{"compound": "monoclinic Bi3AsSe3", "space_group": "P21/m, monoclinic", "method": "LDA", "electron effective mass [m_e]": 0.21}
{"compound": "monoclinic SnGeS2Se2", "space_group": "P21/m, monoclinic", "method": "LDA", "remark": "doubtful: the gap is so narrow that the bands may be inverted", "electron effective mass [m_e]": 0.29}
{"compound": "SnZnTe2", "space_group": "P63mc", "method": "TM", "remark": "doubtful: the gap is so narrow that the bands may be inverted", "electron effective mass [m_e]": 0.29}
{"compound": "monoclinic Zr3S2Se4", "space_group": "C2/m, monoclinic", "system": "atomically thin sheet, 1 ML", "method": "HSE06+D3(BJ)", "remark": "doubtful", "electron effective mass [m_e]": 0.44}
{"compound": "LiCdHgGaTe4", "space_group": "I-4", "method": "HSE06", "electron effective mass [m_e]": 0.13}
{"compound": "orthorhombic RuSbP", "space_group": "Pmn21, orthorhombic", "method": "r²SCAN", "remark": "doubtful: the gap is so narrow that the bands may be inverted", "electron effective mass [m_e]": 0.66}
{"compound": "In2Ga2S3Se", "system": "sheet", "method": "LDA", "electron effective mass [m_e]": 0.19}
{"compound": "monoclinic AgAlSeSO8", "space_group": "Cm, monoclinic", "method": "HLE17", "electron effective mass [m_e]": 0.80}